Calculated properties

- antiperovskite ZnMn3N [#221], v_Zn^{0} defect, Zn-rich: r²SCAN formation energy of the unrelaxed defect 2.03 eV
- monoclinic Fe4DyBaO7 [#4]: r²SCAN Curie temperature T_C neglecting the 4f magnetic moments 95 K, T_MF (4f moments excluded) 334 K, width of the magnon spectrum 64 meV, spin stiffness D 282 meV Å², A_exch 0.62 pJ/m
- BeO(11-20) [P6_3mc]/Bi12GeO20(100) [I23]: r2SCAN+rVV10 with HSE06 band edges valence-band edge of the film above that of the substrate -1.06 eV, conduction-band edge of the film above that of the substrate 5.32 eV
- hexagonal Ga3Co2Zr [#191]: r²SCAN (remark: The state that began with all its spins parallel has lost its moments, and lies 9.2 meV per spin above this order in r2SCAN, which is far less than parallel spins do in the model. So its spins don't follow the model, and none of these values can be relied on) Curie–Weiss θ -41 K, highest magnon speed 82 km s⁻¹
- orthorhombic Bi2Ba5P [#62]: r2SCAN+rVV10 formation energy per atom -1.19 eV/atom
- trigonal RhTlCsF6 [#149]: r2SCAN shifted to the HSE06 gap n at 589 nm 0.86
- cubic Laves phase Pt2Eu: r2SCAN+U spin stiffness D 59 meV Å², A_exch 2.9 pJ/m
- trigonal SnAs4Se7 [#164], conduction electrons: HSE06 + SOC (S²σ/τ)_max at T = 900 K 51 ×10¹⁰ W/(m K² s)
- orthorhombic Pt2CoNb [#59]: r²SCAN EFG asymmetry parameter η at the Co site 0.51
- monoclinic PtCoGe [#11]: r²SCAN EFG asymmetry parameter η at the Co site 0.25, EFG tensor eigenvalue V_zz for Pt -16.6 ×10²¹ V/m², EFG asymmetry parameter η at the Pt site 0.04
- amorphous Si3N4, interstitial C: HSE (remark: this method failed its lab check in oxides; a learned potential made the glass) standard deviation over sites of the +2/+1 transition level above the valence band edge 0.74 eV, standard deviation over sites of the +1/0 transition level above the valence band edge 0.76 eV, standard deviation over sites of the 0/-1 transition level above the valence band edge 0.40 eV, standard deviation over sites of the -1/-2 transition level above the valence band edge 0.69 eV, standard deviation over sites of the +2/0 transition level above the valence band edge 0.62 eV, standard deviation over sites of the 0/-2 transition level above the valence band edge 0.51 eV
- orthorhombic Rh3Ni3Mn2 [#47]: r2SCAN + SOC m_orb(Mn) for M ∥ b 0.026 μB, orbital moment of Mn for a-axis magnetisation 0.021 μB